Simulation summary

pyridine adsorbed on bare monoclinic HfO2(-111), coverage 0.76 per nm², intact | ωB97M-V//r2SCAN+rVV10 | energy of adsorption, negative when adsorption is favorable -1.55 eV
ZrCl4 adsorbed on bare α-Al2O3(0001), coverage 0.73 per nm², intact | rev-vdW-DF2//r2SCAN+rVV10 (remark: not checked against measurements) | energy of adsorption, negative when adsorption is favorable -3.99 eV
BCl<sub>3</sub> on the fully Si–Cl terminated Si(111) surface, coverage 0.87 per nm², intact | HSE06-D3//r2SCAN+rVV10 (remark: not checked against measurements) | energy of adsorption, negative when adsorption is favorable -0.32 eV
SO<sub>2</sub> on clean monoclinic ZrO<sub>2</sub>(-111), coverage 0.75 per nm², intact | HSE06-D3//r2SCAN+rVV10 (remark: not checked against measurements) | energy of adsorption, negative when adsorption is favorable -2.53 eV
Hf(NMe2)4 adsorbed on bare GaAs(110), coverage 0.74 per nm², intact | ωB97M-V//r2SCAN+rVV10 (remark: the same calculation in r2SCAN+rVV10 missed its lab check) | energy of adsorption, negative when adsorption is favorable -2.22 eV
BuOH adsorbed on α-cristobalite SiO2(101) with 4.9 single silanols per nm², coverage 0.61 per nm², intact | ωB97M-V//r2SCAN+rVV10 (remark: the same calculation in r2SCAN+rVV10 missed its lab check) | energy of adsorption, negative when adsorption is favorable -0.95 eV
(CH<sub>3</sub>)<sub>3</sub>CNH<sub>2</sub>(ads) on Mo(110) | r2SCAN+rVV10//rev-vdW-DF2 (remark: the same calculation in rev-vdW-DF2 missed its lab check) | E<sub>ad</sub> (negative = bound) -1.49 eV | ΔE<sub>form</sub> with CH<sub>4</sub>, NH<sub>3</sub> and H<sub>2</sub> gases as the energy reference 1.44 eV
HCl(ads) on Rh(111) | RPBE//rev-vdW-DF2 (remark: the same calculation in rev-vdW-DF2 missed its lab check) | E<sub>ad</sub> (negative = bound) 0.16 eV
tBuNH2 adsorbed on bare Ru(0001), coverage 0.99 per nm², intact | vdW-DF2 (remark: the same calculation in r2SCAN+rVV10 missed its lab check) | energy of adsorption, negative when adsorption is favorable -1.05 eV
acetylacetone (enol) adsorbed on bare rutile SnO2(110), coverage 0.78 per nm², intact | rev-vdW-DF2//r2SCAN+rVV10 (remark: depends on the slab's thickness; at best metastable, as a reacted form is lower in r2SCAN+rVV10) | energy of adsorption, negative when adsorption is favorable -1.74 eV
SiCl<sub>4</sub> adsorbed on the Si-terminated (10-11) surface of hexagonal MoSi<sub>2</sub> | RPBE//rev-vdW-DF2 (remark: the same calculation in rev-vdW-DF2 missed its lab check) | E<sub>ad</sub> (negative = bound) 0.22 eV | ΔE<sub>form</sub> with HCl, SiH<sub>4</sub> and H<sub>2</sub> gases as the energy reference -2.53 eV
CF<sub>2</sub> over fluorinated c-Y<sub>2</sub>O<sub>3</sub>(111) (bixbyite, 3.1 F_br per nm²), coverage 0.52 per nm², intact | ωB97M-V//r2SCAN+rVV10 (remark: not checked against measurements; at best metastable, as a reacted form is lower in r2SCAN+rVV10) | energy of adsorption, negative when adsorption is favorable -2.16 eV
XeF2 adsorbed on fluorinated rutile TiO2(110), with 5.2 terminal F and 5.2 bridging F per nm², coverage 0.87 per nm², intact | RPBE-D3//r2SCAN+rVV10 (remark: not checked against measurements; depends on the slab's thickness; the surface is metastable, as it has a lower form) | energy of adsorption, negative when adsorption is favorable -0.19 eV
Ti(N(CH3)2)2Cl2 adsorbed on Al-terminated γ-TiAl(110) | rev-vdW-DF2 (remark: this method missed its lab check) | E<sub>ad</sub> (negative = bound) -2.32 eV | energy of formation from Ti(s), CH<sub>4</sub>(g), NH<sub>3</sub>(g), HCl(g) and H<sub>2</sub>(g) -2.28 eV
TiCl<sub>4</sub> on Cl-terminated Si<sub>0.5</sub>Ge<sub>0.5</sub>(100)-(2×1), with one Cl per dimer atom, coverage 0.82 per nm², intact | ωB97M-V//r2SCAN+rVV10 (remark: not checked against measurements; one random arrangement of the alloy) | energy of adsorption, negative when adsorption is favorable -0.35 eV
N<sub>2</sub>H<sub>4</sub> on TiN(111) with the next N layer replaced by a full layer of O, coverage 1.08 per nm², intact | rev-vdW-DF2 (remark: not checked against measurements; an idealized termination) | energy of adsorption, negative when adsorption is favorable -0.87 eV
HCl on the fully Ge–H terminated Ge(110) surface, coverage 0.74 per nm², intact | ωB97M-V//r2SCAN+rVV10 (remark: not checked against measurements) | energy of adsorption, negative when adsorption is favorable -0.14 eV
O<sub>3</sub> adsorbed on amorphous Si<sub>3</sub>N<sub>4</sub> with 4.3 NH<sub>2</sub> and 4.3 NH per nm², coverage 0.86 per nm², intact | HSE06-D3//r2SCAN+rVV10 (remark: not checked against measurements; one small patch, and a learned potential made the glass; the surface is metastable, as it has a lower form; at best metastable, as a reacted form is lower in r2SCAN+rVV10) | energy of adsorption, negative when adsorption is favorable -1.35 eV
acetone adsorbed on amorphous Si2N2O with 1.7 NH2, 3.4 OH and 3.4 NH per nm², coverage 0.85 per nm², intact | ωB97M-V//r2SCAN+rVV10 (remark: not checked against measurements; one small patch, and a learned potential made the glass; the surface is metastable, as it has a lower form) | energy of adsorption, negative when adsorption is favorable -1.08 eV
Cl atom adsorbed on Ir(111) at an I precoverage of 5.8 nm⁻², 1.03 nm² cell | optB88-vdW//rev-vdW-DF2 (remark: the same calculation in rev-vdW-DF2 missed its lab check on clean surfaces) | E<sub>ad</sub> (negative = bound) -3.06 eV | change in E<sub>ads</sub> with respect to the pristine surface (positive = less strongly bound) 0.05 eV
hydroxylated wurtzite ZnO(0001) (5.6 bridging OH per nm²) with adsorbed H<sub>2</sub>O, coverage 0.92 per nm², intact | RPA+rSE@PBEsol//r2SCAN+rVV10 (remark: not checked against measurements; the slab has an unscreened polarization field; a bond of the surface opens) | energy of adsorption, negative when adsorption is favorable -1.02 eV
HCl adsorbate on a bare hexagonal La<sub>2</sub>O<sub>3</sub>(0001) slab, coverage 0.83 per nm², intact | ωB97M-V//r2SCAN+rVV10 (remark: not checked against measurements; at best metastable, as a reacted form is lower in r2SCAN+rVV10) | energy of adsorption, negative when adsorption is favorable -0.27 eV